First-principles data

- Sc<sub>4</sub>Ge<sub>2</sub>O in I4/mmm, Sb<sub>Ge</sub>, 1 in every 10 substituted: r2SCAN+SOC mean density of states in a window of roughly ±0.4 eV centred on E<sub>F</sub> 0.750 states/eV per atom
- Hf<sub>2</sub>TaS<sub>4</sub>Te<sub>2</sub> in P3m1, Sb<sub>Ta</sub>, 1 in every 4 substituted: rVV10 mean density of states in a window of roughly ±0.4 eV centred on E<sub>F</sub> 0.333 states/eV per atom
- intermetallic MnCu<sub>14</sub>Zn in Amm2, neutral V<sub>Cu</sub> (site 6 of 7), 48-atom supercell: r2SCAN mean density of states in a window of roughly ±0.4 eV centred on E<sub>F</sub> 0.337 states/eV per atom, spin polarization around the Fermi energy -14.38 %, net magnetic moment of the simulation cell (spin only) 12.74 Bohr magnetons, maximum atom-resolved spin moment 3.977 Bohr magnetons
- NbW6Mo5 in Immm, neutral H interstitial, 24-atom cell: HSE06 mean density of states in a window of roughly ±0.4 eV centred on E<sub>F</sub> 0.344 states/eV per atom
- Hf<sub>5</sub>MoN<sub>6</sub> (hafnium molybdenum nitride) in P-6m2: r2SCAN mean density of states in a window of roughly ±0.4 eV centred on E<sub>F</sub> 0.380 states/eV per atom
- L21 TiCu<sub>2</sub>Al, vanadium substitutional on titanium, 25% V-doped: HSE06 mean density of states in a window of roughly ±0.4 eV centred on E<sub>F</sub> 0.285 states/eV per atom, spin polarization around the Fermi energy 12.84 %, maximum atom-resolved spin moment 2.587 Bohr magnetons
- LaCo<sub>3</sub>CuC (lanthanum cobalt copper carbide) in P6/mmm, B<sub>C</sub>, 1 in every 6 substituted: SCAN+rVV10 mean density of states in a window of roughly ±0.4 eV centred on E<sub>F</sub> 0.712 states/eV per atom
- Nb<sub>5</sub>Ga<sub>2</sub>Sb (niobium gallium antimonide) in I4/mcm: r2SCAN mean density of states in a window of roughly ±0.4 eV centred on E<sub>F</sub> 0.325 states/eV per atom
- Ta3W2Ru in P4/mmm: optB88-vdW mean density of states in a window of roughly ±0.4 eV centred on E<sub>F</sub> 0.559 states/eV per atom
- Fe6Co4PdNi in P2/m, neutral Pd-on-Co antisite (site 1 of 2), 24-atom cell: r2SCAN mean density of states in a window of roughly ±0.4 eV centred on E<sub>F</sub> 0.719 states/eV per atom, spin polarization around the Fermi energy -65.03 %, net magnetic moment of the simulation cell (spin only) 51.07 Bohr magnetons, maximum atom-resolved spin moment 3.106 Bohr magnetons
- intermetallic Ti<sub>4</sub>Nb<sub>3</sub> in P2<sub>1</sub>/m, neutral V<sub>Nb</sub> (site 2 of 3), 28-atom supercell: HSEsol mean density of states in a window of roughly ±0.4 eV centred on E<sub>F</sub> 1.026 states/eV per atom
- intermetallic Sc<sub>9</sub>ZrAl<sub>2</sub> in P4/mmm, Si<sub>Al</sub>, 1 in every 4 substituted: HSE06 mean density of states in a window of roughly ±0.4 eV centred on E<sub>F</sub> 0.970 states/eV per atom